Calculated properties

We ran DFT-LDA on a neutral vacancy on the Zr sublattice (4-fold site) in Zr₄GaC₂ in No. 63 (42-atom cell, chemical potentials of the pure elements) (remark: doubtful: it includes the strain energy of another functional's geometry) and found that its formation energy is 6.49 eV.
We ran HSE06 hybrid DFT on a neutral vacancy on the Ba sublattice in KBaHgSb in No. 216 (32-atom cell, chemical potentials of the pure elements) (remark: doubtful: it includes the strain energy of another functional's geometry) and found that its formation energy is 3.33 eV.
When a neutral Al antisite on the As site in Nb₄AlC₂As in No. 187 (32-atom cell, chemical potentials of the pure elements) is calculated with vdW-DF3-opt1 (remark: doubtful: it includes the strain energy of another functional's geometry), the formation energy is 1.20 eV.
When a neutral Ni vacancy in Ru3CoNi2Al6 in I4/mmm (24-atom cell, from the pure elements) is calculated with r2SCAN meta-GGA, the formation energy is 1.85 eV.
When a neutral vacancy on the Rh sublattice in a sheet of RhGaSe₃ (20-atom cell, chemical potentials of the pure elements) is calculated with GGA-PBEsol (remark: doubtful: the cell, or its vacuum, may be too small for this result), the formation energy is 2.16 eV.
We ran GGA-PBEsol on a neutral vacancy on the Ir sublattice in W₃Mo₃RuIr in No. 146 (32-atom cell, chemical potentials of the pure elements) and found that its formation energy is 3.87 eV.
We ran HSE06 hybrid DFT on a neutral Al antisite on the Ge site (site 5 of 5) in Zr₄AlGe₇ in No. 5 (48-atom cell, chemical potentials of the pure elements) (remark: doubtful: it includes the strain energy of another functional's geometry) and found that its formation energy is 0.17 eV.
When a neutral vacancy on the Mg sublattice in MgCd₂HgS₄ in No. 6 (32-atom cell, chemical potentials of the pure elements) is calculated with GGA-PBEsol, the formation energy is 5.54 eV.